DFT results

| formula | system | functional | remark | energy of the bulk counterpart under the same strain above the strain-free bulk P21/c phase [meV per cation] |
|---|---|---|---|---|
| a free-standing (001) film of 6 cation layers cut from polar orthorhombic (Pca21) ZrO2 | polar axis c, at -1.5% biaxial strain, bare, faces named by its polarization as cut | r2SCAN+rVV10 | not checked against measurements | 57.5 |
| slab model of the orthorhombic Pca21 HfO₂ (111) surface (free-standing, 5 cation layers) | polar c direction, ε_∥ = +1.5% (biaxial), both faces bare | one-shot HSE06 on r2SCAN+rVV10 orbitals and geometries | not checked against measurements | 86.6 |
| slab model of the orthorhombic Pca21 Hf₀.₅Zr₀.₅O₂ (101) surface (free-standing, 8 cation layers) | polar axis c, Hf and Zr in alternate planes, at +3% biaxial strain, with 1 × (OH⁻ added on the positive face and H⁺ added on the negative face) per 39 Å² cell | HSE06 on r2SCAN+rVV10 geometries | not checked against measurements | 127.5 |